DFT results

## ZnMoO4 [P-1]
DFT-r2SCAN results
elongation of the Wulff shape: 1.15
equilibrium morphology flatness: 1.3
largest {hkl} Wulff area fraction: 26 %
Wulff-averaged surface energy: 0.38 J m-2
5 nm particle formation energy: -1.934 eV/atom
Wadell sphericity of the Wulff polyhedron: 0.871

## Sr2LaBiO6 [P21/c]
r²SCAN+rVV10 results
elongation of the Wulff shape: 1.01
equilibrium morphology flatness: 1.07
largest {hkl} Wulff area fraction: 29 %
Wulff-averaged surface energy: 1.13 J m-2
5 nm particle formation energy: -2.515 eV/atom
Wadell sphericity of the Wulff polyhedron: 0.935

## CuHgGaTe3 [Cm]
r²SCAN+rVV10 results
elongation of the Wulff shape: 1.11
equilibrium morphology flatness: 1.02
largest {hkl} Wulff area fraction: 25 %
Wulff-averaged surface energy: 0.415 J m-2
5 nm particle formation energy: -0.158 eV/atom
Wadell sphericity of the Wulff polyhedron: 0.92

## HgSnBi2 [Pmmn]
r²SCAN+rVV10 results
elongation of the Wulff shape: 1.07
equilibrium morphology flatness: 1.07
largest {hkl} Wulff area fraction: 17 %
Wulff-averaged surface energy: 0.497 J m-2
5 nm particle formation energy: 0.207 eV/atom
Wadell sphericity of the Wulff polyhedron: 0.96